Calculated properties

Calculations on Al<sub>2</sub>CoHf<sub>6</sub> [P-62m] with r2SCAN yield a total magnetic moment per atom of 0.00 Bohr magnetons per atom.